Simulation summary

At the HSE06 level, a neutral Ti vacancy in Li5TiP3 in P-1 (36-atom cell) shows a calculated maximum gap around the Fermi energy of 0.984 eV, a calculated energy of the lowest unoccupied state relative to the highest occupied state of 0.000 eV, a net spin magnetization integrated over the cell of 2 μB and a maximum site-projected spin moment of 0.516 μB.

At the r2SCAN+rVV10 level, antimony selenoiodide in Pnma shows a calculated maximum gap around the Fermi energy of 1.656 eV and a calculated energy of the lowest unoccupied state relative to the highest occupied state of 1.656 eV. Experiment gives it a band gap of 1.61 eV (SbSI type).

At the LDA level, magnesium sulphate in Pnma shows a calculated maximum gap around the Fermi energy of 5.580 eV and a calculated energy of the lowest unoccupied state relative to the highest occupied state of 5.580 eV.

At the HSE06@PBE level, Ga2OSTe in Imm2 shows a calculated maximum gap around the Fermi energy of 2.405 eV and a calculated energy of the lowest unoccupied state relative to the highest occupied state of 2.405 eV.